Q: What does PBEsol + Boltzmann transport with electron-phonon scattering give for ZrCl (R-3m) (remark: the same calculation in r2SCAN missed its lab check; without dispersion, so weakly bound layers or chains may lie too far apart; the lattice has imaginary phonons at 295 K in one or more functionals)?
A: The ρph along the a axis at 295 K is 151 μΩ·cm, the electron-phonon resistivity at 295 K along [001] is 80300 μΩ·cm, the phonon-limited electrical resistivity at 295 K from the direction-averaged conductivity is 226 μΩ·cm and the electron mean free path λ at 295 K, from the ρλ product and the phonon-limited resistivity is 2.26 nm.

Task: estimate the r2SCAN+rVV10 result for CH4 on CH3-terminated Si(111), all top-layer Si dangling bonds capped by CH3 (molecularly adsorbed at 0.87 per nm²) (remark: not checked against measurements).
Answer: adsorbate binding energy Eb (more negative = stronger binding) -0.10 eV

Task: estimate the r2SCAN+rVV10 result for trimethyl(pyrrolidino)silane adsorbed on Ru(0001), with a full layer of H in fcc hollows (molecularly adsorbed at 0.99 per nm²) (remark: not checked against measurements).
Answer: adsorbate binding energy Eb (more negative = stronger binding) -0.80 eV

Task: estimate the HSE06 on r2SCAN geometries result for a-SiOₓ with x = 1.5 and one extra Cu atom (defect charge +1, ensemble average over cells) (remark: not checked against measurements; the glass is a bond-switching model).
Answer: migration barrier over 10 Å from the lowest-energy site 0.70 eV

Q: What does ωB97M-V/SMD//B3LYP-D4 give for the transition state in the aqueous oxidation of the Ge-Ge bond of GeH2(GeH3)-GeH3 (a cluster model of germanium) by H2O2 (3 further explicit waters, etchant at 1 mol/L, one-step oxidation; at this point: 2 Ge-O bonds form, Ge-Ge breaks, O-O breaks and 4 H transfers) (remark: probably too high, as this functional overestimates saddles with a long O-O bond)?
A: The Wiberg bond order (WBO) of the germanium–germanium bond to the leaving group is 0.65, the IAO net charge q(Ge) of the central atom is 0.28 e, the intrinsic atomic orbital (IAO) charge of the departing germanium is 0.39 e and the Wiberg bond index of the forming Ge–O bond is 0.27.

Task: estimate the vdW-DF2 result for TiBr4 adsorbed on bare W(110) (coverage 0.88 per nm², intact) (remark: the same calculation in r2SCAN+rVV10 missed its lab check; partly dissociated, with a bond stretched by over 18%; at best metastable, as a reacted form is lower in r2SCAN+rVV10).
Answer: adsorbate binding energy Eb (more negative = stronger binding) -2.26 eV

Task: estimate the harmonic transition-state theory on rev-vdW-DF2 result for the reaction Ti(CH3CH(CH3)O)3* → Ti(CH3CH(CH3)O)2* + CH3CH(CH3)O* on Si-terminated C54-TiSi2(111) (remark: this method missed its lab check on barriers; no saddle was found on the path).
Answer: base-10 logarithm of the forward reaction rate constant in s⁻¹ at 200 °C 2.4, base-10 logarithm of the forward reaction rate constant in s⁻¹ at 300 °C 4.1, base-10 logarithm of the forward reaction rate constant in s⁻¹ at 400 °C 5.4 and lg(k_rev/s⁻¹) at 300 °C, site-normalised, unit coverages 8.7

Task: estimate the ωB97M-V/C-PCM//B3LYP-D4 with no outer waters result for [In(H2O)6]³⁺ + CH3S⁻ ⇌ [In(CH3S)(H2O)5]²⁺ + H2O in water (ligand, in any protonation state: methanethiolate) (remark: the same calculation in ωB97M-V/SMD missed its lab check).
Answer: log K for binding at 25 °C 29.2

Task: estimate the r2SCAN-D4//ωB97X-D3(BJ) result for the gas-phase dissociative electron attachment e⁻ + SiF3(OMe) → SiF3 + OCH3⁻ (remark: not checked against measurements).
Answer: minimum energy thermochemically required for the reaction at 0 K 3.66 eV

Task: estimate the r2SCAN+rVV10 result for α-quartz SiO2(0001) with 9.7 geminal silanols per nm², after replacing 9.7 OH per nm² by F (1.44 nm² cell).
Answer: N_broken (back bonds, per cell) 0.0

Task: estimate the r2SCAN+rVV10 result for In on free-standing graphene with an N_4 divacancy (N substituting rim carbons) (initial adsorption site, periodic layer of 70 atoms per supercell).
Answer: φ on the metal-atom side 4.16 eV

Task: estimate the DFT (r2SCAN) result for an O atom (bonded to 1 In, 1 Ga and 2 Zn; 2.65 Å from the defect) at an O vacancy holding one H (charge -1; as H on metal; the missing O was bonded to 2 In, 1 Ga and 1 Zn; nearest metals In at 1.6 Å, In at 2.0 Å, Zn at 2.2 Å, Ga at 3.3 Å and Ga at 3.4 Å) in non-crystalline InGaZnO4 (remark: not checked against measurements; a learned potential made the glass; metals trap two of the electrons, and in HSE06 such forms are almost never as stable as charge +1; without the cell's charged background, about 0.2 eV higher per unit of positive charge; with the core hole its sign may differ).
Answer: initial-state ΔBE(O 1s) vs. the O mean in the defect-free film -0.02 eV and initial-state ΔBE(O 1s) vs. the same atom without the defect 0.16 eV

Task: estimate the RPBE//rev-vdW-DF2 result for Ni(cyclo[CCHCHCHCH])(NO) adsorbed on Ni/Si-terminated NiSi(111) (remark: the same calculation in rev-vdW-DF2 missed its lab check; some starts fell apart, so it may be short-lived).
Answer: E_f [Ni(s)/CH4(g)/NH3(g)/H2O(g)/H2(g) references] 8.94 eV

Q: What does DFT (r2SCAN) give for Ta substituting for Hf in monoclinic HfO2 (P2_1/c) (minimum-energy configuration at every charge state) (remark: not checked against measurements)?
A: The trace of the relaxation volume tensor for q = +1, EF at the VBM is -4.1 Å^3, the relaxation volume in charge state +1 with the Fermi level at the conduction band minimum is -3.2 Å^3, the ∂E^f/∂ε_biax, (001) plane, tensile ε > 0, q = +1, EF = VBM is 90 meV/% and the rate of change of formation energy with axial tensile strain, stress applied along [100] only, charge +1, electron chemical potential at the valence band maximum is 59 meV/%.

Task: estimate the ωB97M-V//r2SCAN+rVV10 result for the reaction [CH3O3S]* + HfCp(NMe2)3 → NMe2* + [CH3O3S]Hf(C5H5)(NMe2)2 (HfCp(NMe2)3 = (cyclopentadienyl)tris(dimethylamido)hafnium) at a full inhibitor layer of methanesulfonic acid (bound by MeSO3H + NH2* → CH3SO3* + NH3; 3.4 per nm²), less one molecule per cell, on NH2/NH-terminated amorphous Si3N4 (4.3 NH2/nm², 4.3 NH/nm²) (A = 1.16 nm² per cell) (remark: not checked against measurements; its edge-sharing tetrahedra may be unusually reactive; one patch of a glass that a learned potential made; the slab has a lower form).
Answer: reaction energy to the adsorbed products, relative to the separated reactants -1.25 eV and E(separated products) − E(separated reactants) -0.50 eV

Q: What does transition-state theory on rev-vdW-DF2//r2SCAN+rVV10 give for the etch step (*Ge)(*GeH)2GeF + HCl(g) → (*Ge)(*GeH)GeClF + *GeH2 (HCl breaking the Ge-Ge chain bond) on H-terminated Ge(110) (one H per surface Ge atom) (simulation cell of 1.36 nm²) (remark: r2SCAN+rVV10 missed its lab check on barriers)?
A: The log10(r/s⁻¹) for barrier crossing per vacant site from the gas at 1 Torr and 25 °C is -20.6, the log10(r/s⁻¹) for barrier crossing per vacant site from the gas at 1 Torr and 250 °C is -10.3, the log10(r/s⁻¹) for barrier crossing per vacant site from the gas at 1 Torr and 600 °C is -4.7, the log10 k (k in s⁻¹, reaction from the adsorbed state, 25 °C) is -16.1, the log10 k (k in s⁻¹, reaction from the adsorbed state, 250 °C) is -3.8 and the log10 k (k in s⁻¹, reaction from the adsorbed state, 600 °C) is 2.7.

Task: estimate the RPBE result for Si/Mo(110) surface alloy with 0.25 ML Si in the top layer (remark: the added element's arrangement is assumed).
Answer: electron work function 4.28 eV

Task: estimate the DFT (r2SCAN) result for the coherent Rh(111)/Ru(0001) interface doped with Mn (Γ = 1/0.75 atoms/nm², 1:1 interface supercell, twisted by 0°, Ru lattice strained -0.6% and -0.6%) (remark: not checked against measurements; an idealized interface, with no sites tried inside the Ru).
Answer: segregation energy at the preferred site with respect to the substitutional position in bulk Rh (negative = exothermic) 0.02 eV

Task: estimate the PBEsol on r2SCAN+rVV10 geometries result for an isolated slab with 8 metal-atom layers built from bulk P42/nmc Hf0.5Zr0.5O2 in the (112) orientation (indexed using lattice parameters 3.6, 3.6 and 5.2 Å, alternating planes of hafnium and zirconium, uptake of 2 H2O per 37 Å² cell on each face) (remark: not checked against measurements; it may have no barrier to the lower form; sensitive to the arrangement of H; only metastable).
Answer: abs(E_vac(top face) − E_vac(bottom face)) 0.00 eV

Task: estimate the harmonic transition-state theory on r2SCAN+rVV10//rev-vdW-DF2 result for CO2* → CO* + O* on Ir(111) precovered with 3.9 CH/nm² (in-plane cell area 1.03 nm²) (remark: the same calculation in rev-vdW-DF2 missed its lab check on clean surfaces' barriers).
Answer: base-10 logarithm of the forward reaction rate constant in s⁻¹ at 200 °C 3.5, base-10 logarithm of the forward reaction rate constant in s⁻¹ at 300 °C 4.7, base-10 logarithm of the forward reaction rate constant in s⁻¹ at 400 °C 5.6, lg(k_rev/s⁻¹) at 300 °C, site-normalised, unit coverages 2.0 and common logarithm of the reaction probability per surface collision from the gas phase at 300 °C, layer blocking not included -6.8

Task: estimate the ωB97M-V//r2SCAN+rVV10 result for the reaction H* + H* → H2(g) (recombinative desorption) at the two atoms of one dimer (Si-H and Si-H) on H/Si(001)-(2×1) with one subsurface Ge atom under the active site (A = 2.36 nm² per surface cell) (remark: not checked against measurements).
Answer: E_rxn to fully separated products 2.37 eV, ΔEr to the adsorbed product state, prior to desorption 2.29 eV and energy of desorption of the gaseous product 0.08 eV

Q: What does HSE06+D3(BJ)//r2SCAN+rVV10 give for W2 cluster adsorbed on clean GaAs(110) (minimum-energy geometry found, adsorbate–surface reaction allowed) (remark: the same calculation in r2SCAN+rVV10 missed its lab check; it reacts with the surface, and a lower structure may well be missing)?
A: The cluster binding energy per atom with respect to atoms in vacuum (> 0 if bound) is 5.53 eV.

Q: What does ωB97M-V//ωB97X-D3(BJ) give for the gas-phase dissociative electron attachment e⁻ + AlMe(OSiH3) → AlMe + SiH3O⁻ (remark: not checked against measurements)?
A: The minimum energy thermochemically required for the reaction at 0 K is 0.93 eV.

Q: What does PBEsol + non-self-consistent spin-orbit coupling on rescaled r2SCAN geometries give for a free-standing 0.45 nm thick (100) film of RuAl (Pm-3m) (3 atomic layers, both faces Al-terminated) (remark: run without spin, though it may be magnetic)?
A: The N(EF) is 1.08 states/(eV atom).

Task: estimate the DFT (r2SCAN) result for an O atom (bonded to 2 In and 2 Ga; 3.30 Å from the defect) at interstitial H (charge +1; as a hydroxyl; nearest metals Ga at 2.4 Å, In at 2.6 Å, Ga at 2.9 Å, In at 3.0 Å and In at 3.2 Å) in amorphous In-Ga oxide (In:Ga = 1:1) (remark: not checked against measurements; a learned potential made the glass; without the cell's charged background, about 0.2 eV higher per unit of positive charge; with the core hole its sign may differ).
Answer: initial-state ΔBE(O 1s) vs. the O mean in the defect-free film 0.27 eV and initial-state ΔBE(O 1s) vs. the same atom without the defect 0.42 eV

Task: estimate the DFT (r2SCAN) result for CsCl-type IrAl with a smooth, uncontaminated (110) surface (minimal surface repeat unit) (remark: not checked against measurements).
Answer: interband reflection probability of electrons 0.01

Task: estimate the RPBE on rescaled r2SCAN geometries result for a free-standing 3.04 nm thick (110) film of AlNi (Pm-3m) (15 atomic planes, ordered array of 8.6 O adatoms per nm² on the upper surface, at 300 K, current flow in the [1-10] direction) (remark: not checked against measurements).
Answer: conductance per unit width in the ballistic limit (Fermi energy shifted by -0.2 eV) 22.8 G₀/nm, conductance per unit width in the ballistic limit (Fermi energy shifted by -0.1 eV) 23.4 G₀/nm, conductance per unit width in the ballistic limit (Fermi energy shifted by +0.1 eV) 24.9 G₀/nm and conductance per unit width in the ballistic limit (Fermi energy shifted by +0.2 eV) 24.7 G₀/nm

Task: estimate the hybrid DFT (HSE06) result for P on Si's site next to interstitial H in 4H-SiC (P63mc) (4H polytype, charge +1, spin 1/2, on the hexagonal site of Si, about C3v symmetry, nucleus: H with 1 C at 1.09 Å and 1 P at 1.75 Å, part of the defect, 1.75 Å from the atom with the most spin) (remark: this charge is never the stable one).
Answer: smallest-magnitude principal value of the ¹H hyperfine tensor 15.0 MHz, middle principal ¹H HFC value by magnitude -26.7 MHz and largest-magnitude eigenvalue of A(¹H) -26.7 MHz

Q: What does CCSD(T)//ωB97X-D3(BJ) give for electron-impact cracking of WOF2 gas to WF2⁺ + O + 2e⁻ (remark: not checked against measurements; a large triples correction)?
A: The minimum energy thermochemically required for the reaction at 0 K is 16.06 eV.

Task: estimate the r2SCAN+rVV10 result for one CO molecule in silicon (amorphous, hydrogenated, 10 at.% H, cell formula H12Si108) (energetically preferred site in one glass model, centered 2.21 Å from the nearest atom of the unperturbed network, closest approach C–H at 2.39 Å, guest at rest) (remark: a learned potential made the glass; for the intact gas, which may also react with the glass).
Answer: QTAIM charge of the molecule -0.11 e, bond length of the molecule 1.143 Å, maximum atomic displacement of the glass 0.26 Å and strain energy E_strain of the host glass 0.08 eV

Task: estimate the r2SCAN + a Boltzmann size-effect model result for FeB-type TiSi (Pnma) ((100) single crystal, transport along [010], fully diffuse surface scattering (p = 0)) (remark: not checked against measurements; its bulk resistivity comes from a calculation that missed its lab check).
Answer: film resistivity ρ at t = 5 nm, T = 295 K 47.2 μΩ·cm, film resistivity ρ at t = 10 nm, T = 295 K 34.7 μΩ·cm and film resistivity ρ at t = 20 nm, T = 295 K 27.5 μΩ·cm

Q: What does DFT (r2SCAN) give for Heusler InAu2Y (crystal structure from r2SCAN)?
A: The mean Fermi velocity vF is 9.69 ×10⁵ m/s.